DFT results

r²SCAN predicts that GeO4Si (No. 44) (at a pressure of 2.5 GPa) has a volume of 17.6 Å³/atom.
SevenNet-0+D3(BJ) (machine-learned potential) gives indium gallium oxide (InGaO3) (No. 160) a formation energy of -1.83 eV/atom.
PBE+D3(BJ) predicts that HgGeN2 (P-6m2) has a density of 7.708 g/cm³, a mean distance to the nearest neighbour of 2.028 Å, a lattice constant a of 3.513 Å, a lattice constant c of 6.071 Å and a mean distance from the Ge site to its 3 nearest neighbours of 2.028 Å.
PBE gives cubic SrHfO3 (Pm-3m) (at 5 GPa) a lattice constant a of 4.116 Å, a density of 7.478 g/cm³, a mean distance to the nearest neighbour of 2.229 Å and a mean distance from the Hf site to its 6 nearest neighbours of 2.058 Å. In the lab, SrHfO3 (orthorhombic perovskite, Pnma) at ambient pressure shows a density of 7.6 g/cm³. In the lab, SrHfO3 (perovskite, Pm-3m) at ambient pressure shows a = 4.08 Å (cubic perovskite cell).